Calculated properties

At the WC level, AuCa₂P [#160] (remark: without LO-TO splitting) shows a highest-frequency Γ mode without LO–TO splitting of 271 1/cm.
At the PET-OMAD-S (machine-learned potential) level, AlAg₂BaSe₄ [#121] (remark: without LO-TO splitting) shows a highest-frequency Γ mode without LO–TO splitting of 339 1/cm.
According to PBEsol, SnMg₂Te₄ [#121] (remark: without LO-TO splitting) has a highest-frequency Γ mode without LO–TO splitting of 260 1/cm.
According to HSE06, HgKRbTe [#216] (remark: without LO-TO splitting) has a highest-frequency Γ mode without LO–TO splitting of 94 1/cm.
According to MACE-MPA-0 (machine-learned potential), Sc₄Sr₃O₉ [#146] (remark: without LO-TO splitting) has a highest-frequency Γ mode without LO–TO splitting of 692 1/cm.
According to r2SCAN, LaMnSiN [P4/nmm] (remark: doubtful; without LO-TO splitting) has a highest-frequency Γ mode without LO–TO splitting of 713 1/cm.
At the PBEsol level, In3Sb2As [I-4m2] (remark: without LO-TO splitting) shows a highest-frequency Γ mode without LO–TO splitting of 194 1/cm.
According to r2SCAN, Al₂NaKGe₂ [#99] (remark: without LO-TO splitting) has a highest-frequency Γ mode without LO–TO splitting of 338 1/cm.
At the MACE-MPA-0 (machine-learned potential) level, NiMnP [#129] (remark: without LO-TO splitting) shows a highest-frequency Γ mode without LO–TO splitting of 385 1/cm.
At the PET-OMat-S (machine-learned potential) level, Al₃AgCuCo [#139] (remark: without LO-TO splitting) shows a highest-frequency Γ mode without LO–TO splitting of 333 1/cm.
According to WC, cubic antiperovskite SnBa₃O (remark: without LO-TO splitting) has a highest-frequency Γ mode without LO–TO splitting of 185 1/cm.
According to PBEsol, Ti₃B₂O [#12] (remark: without LO-TO splitting) has a highest-frequency Γ mode without LO–TO splitting of 686 1/cm.
At the EAM (force field) level, Co₁₃Ti₃ [#187] (remark: without LO-TO splitting) shows a highest-frequency Γ mode without LO–TO splitting of 348 1/cm.
According to PBEsol, Ni₃Co₃MoTa [#38] (remark: without LO-TO splitting) has a highest-frequency Γ mode without LO–TO splitting of 294 1/cm.
At the GFN1-xTB (tight binding) level, Sn₄Si₇C [#156] (remark: without LO-TO splitting) shows a highest-frequency Γ mode without LO–TO splitting of 522 1/cm.
At the PET-OMat-S (machine-learned potential) level, NiCu2Sn4 [R-3m] (remark: without LO-TO splitting) shows a highest-frequency Γ mode without LO–TO splitting of 227 1/cm.
According to PBEsol, PbCd₂Se₂Te [#156] (remark: without LO-TO splitting) has a highest-frequency Γ mode without LO–TO splitting of 179 1/cm.
According to MACE-MPA-0 (machine-learned potential), NiPd₄RuSi₃ [#38] (remark: without LO-TO splitting) has a highest-frequency Γ mode without LO–TO splitting of 376 1/cm.
According to PET-MAD-S 1.6+D3(BJ) (machine-learned potential), C₆H₄S₄ [#14] (under an applied pressure of 6 GPa) (remark: without LO-TO splitting) has a highest-frequency Γ mode without LO–TO splitting of 3279 1/cm.
According to PBEsol, HfZr2Pd4Ge2Si2 [Immm] (remark: without LO-TO splitting) has a highest-frequency Γ mode without LO–TO splitting of 376 1/cm.
According to SevenNet-l3i5 (machine-learned potential), Au2PdIn [I4/mmm] (remark: without LO-TO splitting) has a highest-frequency Γ mode without LO–TO splitting of 125 1/cm.
According to r2SCAN, AlNi₂V [#123] ((001)-plane biaxial strain: -2%) (remark: without LO-TO splitting) has a highest-frequency Γ mode without LO–TO splitting of 344 1/cm.
According to r2SCAN, Ni₃PdV₂ [#123] (remark: without LO-TO splitting) has a highest-frequency Γ mode without LO–TO splitting of 297 1/cm.
At the PBEsol level, VMn₃Ag₃Te₈ [#166] (remark: without LO-TO splitting) shows a highest-frequency Γ mode without LO–TO splitting of 212 1/cm.